Simulation summary

Compound & Symmetry & Functional & Density of states N(E) averaged over approximately E$_F$ ± 0.4 eV [states/eV per atom] & Spin polarization P close to the Fermi level [%] & Largest atomic spin magnetic moment [μ_B] \\
\hline
trigonal Pt$_3$TiS$_6$Te$_2$ & P3m1 & r2SCAN+D3(BJ) & 0.631 & 8.85 & 0.223 \\